First-principles data

Crystal	Space group	Method	Static dielectric constant	experiment
Ba2LuTaO6	Fm-3m	r2SCAN0	33.2	-
orthorhombic Ga2PbO5	Cmcm, #63	r2SCANh	43.1	-
trigonal InSiSe3	P-31m, #162	r2SCAN+rVV10	13.3	-
ferroelectric LiNbO3	R3c	r2SCANh	33.3	static permittivity = 28 (single crystal, 298 K, component along modulating field)